crystal; symmetry; case; theory; distance from Bi to its nearest atom (at the core, charge 0) [Å]; Löwdin charge of Bi (at the core, charge 0) [e]; distance of its best site from the core's centre (charge 0) [Å]; excess Voronoi volume of its best site in the clean core (charge 0) [%]
GaAs; F-43m; Bi on As's site at the perfect screw dislocation, Burgers vector 1/2⟨110⟩, line along ⟨110⟩, core structure: glide set, reconstructed with a double period, one defect per 16.0 Å of line; r2SCAN; 2.64; 0.32; 0.7; 5.6